First-principles data

compound  symmetry  case  method  result
tetragonal WSi$_2$(110) surface  -  -  RPBE  DFT (RPBE) adsorption energy for N* -0.59 eV; DFT (RPBE) adsorption energy for O* -0.65 eV; nitrogen adsorption energy minus oxygen adsorption energy calculated with the RPBE functional 0.06 eV
Rh$_2$YSi$_2$(001) surface  No. 139  -  RPBE  DFT (RPBE) adsorption energy for N* -1.24 eV
GdNiAl2  Cmcm  (130) surface  RPBE  DFT (RPBE) adsorption energy for N* -1.28 eV
CoYC$_2$(100) surface  No. 38  -  RPBE  DFT (RPBE) adsorption energy for N* 0.00 eV